Simulation summary

Task: estimate the r²SCANh result for La2GaN3 in C2/c.
Answer: electronic permittivity 7.15, lowest optical vibration at Γ 63 cm⁻¹ and highest vibration at Γ, with the longitudinal shift 818 cm⁻¹

Q: What does Boltzmann equation in r²SCAN, with Zn's mass set to 24.3 give for rhombohedral ZnSiF6 in R-3 (temperature: 300, mass of: Zn, mass: 24.3)?
A: The share of the lattice thermal conductivity that is tunnelling between modes at 300 K by the Boltzmann equation in r2SCAN, with one element's mass changed is 5.38 %, the share of the heat-carrying phonons' scattering that is by four-phonon collisions at 300 K by the Boltzmann equation in r2SCAN, with one element's mass changed is 18.4 %, the free path beyond which half of the heat is carried at 300 K by the Boltzmann equation in r2SCAN, with one element's mass changed is 25.1 nm, the lattice thermal conductivity along a at 300 K by the Boltzmann equation in r2SCAN, with one element's mass changed is 6.20 W/(m K), the lattice thermal conductivity along b at 300 K by the Boltzmann equation in r2SCAN, with one element's mass changed is 6.20 W/(m K) and the lattice thermal conductivity along c at 300 K by the Boltzmann equation in r2SCAN, with one element's mass changed is 7.94 W/(m K).